Q: What does transition-state theory on optB88-vdW//r2SCAN+rVV10 give for AsH3 adsorbed on a-SiO2 (4.1 OH/nm²) (1.45 nm² cell, gas at 10 Pa) (remark: not checked against measurements; one patch of a glass that a learned potential made; the slab has a lower form)?
A: The log10 of the equilibrium fractional coverage by the intact molecule at 250 °C, ignoring reactions is -6.6.

Task: estimate the HSE06 on r2SCAN geometries result for an O atom (bonded to 2 Ga and 2 Zn; 2.25 Å from the defect) at interstitial H (charge -1; as a hydroxyl; nearest metals Ga at 2.6 Å, In at 2.7 Å, In at 2.7 Å, In at 2.9 Å and Zn at 3.0 Å) in low-density amorphous InGaZnO4 (5.24 g/cm³) (remark: such values missed their lab check; a learned potential made the glass; metals trap two of the electrons, and in HSE06 such forms are almost never as stable as charge +1; includes a lasting rearrangement of the glass).
Answer: ¹⁷O quadrupole coupling C_Q (eQV_zz/h) 3.22 MHz

Task: estimate the LC-ωPBE-D3(BJ)/SMD//B3LYP-D4 result for the aqueous cleavage of the Si-Si bond of Si(BH3⁻)(SiH3)(OH)-SiH3 (a cluster model of silicon with boron) by HF (3 further explicit waters, etchant at 1 mol/L, direct path with no adduct) (remark: this method missed its lab check; the change with temperature is unreliable).
Answer: log₁₀(k_TST/s⁻¹) per bond (80 °C, [etchant] = 1 M) -6.0

Task: estimate the PBEsol on rescaled r2SCAN geometries result for a freestanding [111]-oriented nanowire, 1.55 nm in diameter, of cubic RhAl (rhodium aluminide) (Pm-3m) (74 atoms per repeat, as Al37Rh37, 300 K, current along the wire) (remark: not checked against measurements; a slightly lower magnetic state may exist; the k-mesh may miscount a channel).
Answer: G_ball 8.87 G₀, ballistic electrical conductance divided by cross-section area 0.364 ×10¹⁵ S/m², (G_bal/A)/(G_bal/A)_bulk 0.847 and relative conductivity σ/σ_bulk (constant-τ approximation, same τ for both) 0.255

Q: What does scalar-relativistic r2SCAN give for an isolated pair of neutral Zn and Ba atoms (lowest electronic state found, positive if the Ba end is positive)?
A: The dipole moment at R = 0.7 Å is 1.27 D, the dipole moment at R = 0.8 Å is 2.26 D, the dipole moment at R = 0.9 Å is 3.07 D, the dipole moment at R = 1 Å is 4.22 D, the dipole moment at R = 1.1 Å is 5.20 D and the dipole moment at R = 1.2 Å is 5.92 D.

Task: estimate the ωB97M-V//ωB97X-D3(BJ) result for the IrCl3···SiH4 precursor complex on the gas-phase silylation pathway to Ir(SiH3)Cl2 + HCl (triplet) (remark: not checked against measurements; strong spin-orbit coupling is left out).
Answer: 298 K enthalpy referenced to the isolated reactants -98.2 kJ/mol

Q: What does r2SCAN+rVV10 give for a C atom (in C11H24N3Zr; bonded to 3 H and N; C-N 1.45 Å; one of 2 alike) of reacted ZrCp(NMe2)3 (turned into C11H24N3Zr (with H from the slab, on O)) on (OH + H)/Si(100)-(2×1) (one pair per dimer, all OH on one side of the row) (coverage 0.85 per nm²) (remark: other products may be lower)?
A: The smallest bond length d(C–H) is 1.09 Å, the C-H bond length (max) is 1.10 Å and the height z (z = 0 at the top heavy atom of the adsorbate-free surface) is 0.3 Å.

Task: estimate the DFT (r2SCAN) result for an O atom (bonded to 3 Ga; 2.46 Å from the defect) at interstitial H (charge -1; as H on metal; nearest metals Ga at 1.5 Å, Ga at 2.3 Å, Ga at 3.0 Å, Ga at 3.4 Å and Ga at 3.5 Å) in Ga2O3 (amorphous) (remark: not checked against measurements; a learned potential made the glass; usually not the lowest form at this charge; includes a lasting rearrangement of the glass; without the cell's charged background, about 0.2 eV higher per unit of positive charge; with the core hole its sign may differ).
Answer: ΔEB(O 1s, initial state) with respect to the pristine-film O average -0.41 eV and initial-state O 1s core-level shift (CLS) from the same atom's binding energy in the pristine structure -0.57 eV